Task: estimate the PBEsol result for MgGeN2 (space group R3m).
Answer: elastic constant C33 304.7 GPa and elastic constant C44 51.96 GPa

Task: estimate the CHGNet 0.3.0 (machine-learned potential) result for a two-dimensional structure of LiBr.
Answer: average in-plane Young's modulus Y2D 6.60 N/m

Q: What does PBEsol give for hexagonal Cu₆Ir₃Pt (space group No. 187) (+2.4% biaxial strain parallel to (0001))?
A: The out-of-plane strain ε⊥ for the (0001) orientation is -1.908 %.

Q: What does PET-OMAD-S (machine-learned potential) give for orthorhombic SiHfS₄ (space group No. 65)?
A: The heat of formation is -0.94 eV atom⁻¹.

Task: estimate the SevenNet-l3i5 (machine-learned potential) result for rhombohedral AuInSbCl (space group No. 160) (at 1.5 gigapascals) (remark: doubtful: it relaxed to a cell whose proportions differ from the given one's by over 8%).
Answer: mean atomic volume 26.2 Å³/atom

Task: estimate the PBE result for orthorhombic Ba₂MnPAs (space group No. 36).
Answer: net spin moment 0.00 μ_B/atom

Q: What does PBE give for cubic Ag₂LiScCl₆ (space group No. 225) (remark: doubtful)?
A: The hole effective mass (harmonic mean over directions) is 1.468 m₀.

Q: What does PBEsol give for Si3C2Ge (space group Imm2) (+0.8% uniaxial strain along [100]) (remark: doubtful)?
A: The E_strain is 0.310 meV/atom.

Q: What does PBE+D3(BJ) give for SnPtS2Se2 (space group C2/m)?
A: The near-Fermi-level density of states (DOS, window half-width ≈ 0.2 eV) is 0.057 states/eV per atom.

Task: estimate the PBE+U result for La3Al5CrO14 (space group C2).
Answer: heat of formation -3.44 eV atom⁻¹

Q: What does HSE03 give for a two-dimensional structure of Sb₆STe₈ (under an in-plane biaxial strain of +0.8%)?
A: The calculated min. direct gap is 1.067 eV.

Q: What does r2SCAN+SOC give for a two-dimensional structure of AlSe?
A: The electron affinity is 3.75 eV.

Task: estimate the HSE06@PBE result for spinel CdIn₂O₄.
Answer: calculated band-gap energy 2.26 eV

Q: What does PBE give for tetragonal ScGaAl₂N₄ (space group No. 111)?
A: The calculated min. direct gap is 3.154 eV.

Q: What does RPBE give for HfNbO4 (space group P-4m2)?
A: The near-Fermi-level density of states (DOS, window half-width ≈ 0.2 eV) is 0.658 states/eV per atom.

Task: estimate the EAM (force field) result for rhombohedral PtAgCu₂ (space group No. 160).
Answer: lowest optical phonon frequency at Γ (imaginary shown as negative) 54.88 cm^-1